Calculated properties

Q: What does HSE06 hybrid DFT give for LiAgB2Se4 (#82) (on the lattice of LiAgB2S4)?
A: The frequency of the lowest Γ-point optical mode (negative values denote imaginary frequencies) is 39.80 cm⁻¹.